Calculated properties

Crystal & System & Method & Remark & Result \\
\hline
methylated amorphous SiO₂ with 2.8 × 10¹⁴ Si-CH₃/cm² and 1.4 × 10¹⁴ OH/cm² (SiOCH model) & reaction C8H18O3P* + H2 → OctPO3H2 + H* at a full inhibitor layer of octylphosphonic acid (bound by OctPO3H2 + OH* → PC8H18O3* + H2O; 0.7 per nm²), 10 Pa gas pressure, 1.45 nm² cell & transition-state theory on r2SCAN+rVV10 & this method missed its lab check on layers' densities and losses; crowded by its periodic images; one patch of a glass that a learned potential made; the slab may have a lower form & log10 of the net rate per site in s⁻¹ at 150 °C, for this reaction in the absence of competing ones -14.8; log10 of the net rate per site in s⁻¹ at 250 °C, for this reaction in the absence of competing ones -11.5; log10 of the net rate per site in s⁻¹ at 350 °C, for this reaction in the absence of competing ones -9.2; log10 of the net rate per site in s⁻¹ at 450 °C, for this reaction in the absence of competing ones -7.5 \\
single platinum adatom on one pseudomorphic layer of Pt on Ru(0001) & - & r2SCAN+rVV10 & the added element's arrangement is assumed & minimum adatom–Pt distance in the ground-state adsorption geometry 2.59 angstrom; height above the topmost atom of the clean surface at the most stable adsorption site 2.03 angstrom; atoms-in-molecules (AIM) charge at the lowest-energy site -0.08 e; magnitude of the Hirshfeld atomic spin population N↑ − N↓ of the adatom at the minimum-energy site 0.00 μB; hcp-hollow energy minus fcc-hollow energy 0.026 eV \\